Li3Fe2IrAs3 (Pmmn) was studied in r2SCAN, where its formation energy per atom equals -0.49 eV per atom.
Within r2SCAN+rVV10, GeAs2Se5 (P2) is found to have a formation energy per atom of -0.14 eV per atom.
Within HSE06, Ba2LuTaO6 (Fm-3m) (no spin) is found to have a formation energy per atom of -3.29 eV per atom.
Within r2SCAN, AlTiTaN4 (Pmc2_1) is found to have a formation energy per atom of -1.32 eV per atom.
Within r2SCAN, CdSnBr6 (R-3) is found to have a formation energy per atom of -0.80 eV per atom.
Within r2SCAN, AlTi2N3 (Immm) is found to have a formation energy per atom of -1.68 eV per atom.
Within r2SCAN, ZnHfO3 (P6_3mc) is found to have a formation energy per atom of -2.79 eV per atom.
Within r2SCAN, HfTi2N4 (P-1) is found to have a formation energy per atom of -1.69 eV per atom.
VCu2Zn (Pmma) was studied in r2SCAN, where its formation energy per atom equals 0.02 eV per atom.
Sc2SeS2 (Fddd) was studied in r2SCAN+rVV10, where its formation energy per atom equals -2.13 eV per atom.
SrCu3O3 (Cmmm) was studied in r2SCAN, where its formation energy per atom equals -1.30 eV per atom.
Within r2SCAN+rVV10, MgSnSb2 (R3m) is found to have a formation energy per atom of -0.14 eV per atom.
Within r2SCAN, MgVCrCuZnSn (Cm) is found to have a formation energy per atom of -0.09 eV per atom.
ordered Ba0.5Sr0.5HfN2 (P2_1/m) was studied in r2SCAN, where its formation energy per atom equals -1.60 eV per atom.
Within r2SCAN+rVV10, BiMo2O6 (C2/c) is found to have a formation energy per atom of -1.96 eV per atom.
Y2TiAl (Pmma) was studied in r2SCAN, where its formation energy per atom equals -0.09 eV per atom.